First-principles data

Task: estimate the HSE03 result for Sn7S6Se [#148] ((11-20) in-plane biaxial strain of +1.5%).
Answer: calculated band gap 0.00 eV

Q: What does DFT (PBEsol) give for WAlO4 [Immm]?
A: The calculated band gap is 0.00 eV.

Q: What does HSE06 hybrid DFT give for NiF3 (nickel trifluoride) [#148]?
A: The calculated band gap is 0.85 eV.

Q: What does evGW0@r2SCAN give for Ga4AlInN6 [Cmmm] (-0.8% uniaxial strain along [001])?
A: The calculated band gap is 1.31 eV.

Q: What does DFT-LDA give for Mg3Pb3Se5Te [#156]?
A: The calculated band gap is 0.91 eV.

Task: estimate the OFR2 result for Al2Y3 [P4/mmm] (at 6 GPa).
Answer: calculated band gap 0.00 eV

Task: estimate the BLYP result for Ba8InN4 [R-3m].
Answer: calculated band gap 0.00 eV

Q: What does B3PW91 give for brookite titanium dioxide (under uniaxial strain of +1.5% in the [100] direction)?
A: The calculated band gap is 4.02 eV.
In the lab, unstrained TiO2 (brookite, Pbca) shows a band gap of 3.2 eV (approximate).